Simulation summary

* PF3 in Cm: BSE on r2SCAN linear dichroism at the P 1s absorption edge 1.87 Mb, E_CBM − E_peak for the first P K-edge XANES peak (BSE) 6.6 eV
* triclinic ZnC3H9P2O6N·H2O in P-1: BSE on r2SCAN linear dichroism at the P 1s absorption edge 1.13 Mb, E_CBM − E_peak for the first P K-edge XANES peak (BSE) 1.2 eV